Within r2SCAN, an In atom (bonded to 6 O; to 5 O without the defect; 2.91 Å from the defect) at interstitial H (charge -1; as a hydroxyl; nearest metals Zn at 2.4 Å, Zn at 2.7 Å, In at 2.7 Å, In at 2.9 Å and In at 2.9 Å) in amorphous In-Ga-Zn oxide (In:Ga:Zn = 3:1:1) (remark: not checked against measurements; a learned potential made the glass; metals trap two of the electrons, and in HSE06 such forms are almost never as stable as charge +1; includes a lasting rearrangement of the glass; without the cell's charged background, about 0.2 eV higher per unit of positive charge; with the core hole its sign may differ) is found to have an In 1s BE shift (initial state only) vs. mean In BE of the defect-free film of 0.11 eV and an initial-state contribution to the In 1s binding energy shift, referenced to the same atom with no defect present of 0.16 eV.
An In atom (bonded to 6 O; 3.99 Å from the defect) at an O vacancy holding one H (charge -1; as H on metal; the missing O was bonded to 2 In and 2 Zn; nearest metals Zn at 1.8 Å, In at 1.9 Å, In at 1.9 Å, Zn at 2.5 Å and Zn at 3.1 Å) in a-In–Ga–Zn–O with cation ratio In:Ga:Zn = 5:1:6 was studied in r2SCAN (remark: not checked against measurements; a learned potential made the glass; the structure isn't a minimum in HSE06; metals trap two of the electrons, and in HSE06 such forms are almost never as stable as charge +1; without the cell's charged background, about 0.2 eV higher per unit of positive charge; with the core hole its sign may differ), where its In 1s BE shift (initial state only) vs. mean In BE of the defect-free film equals 0.02 eV and its initial-state contribution to the In 1s binding energy shift, referenced to the same atom with no defect present equals 0.05 eV.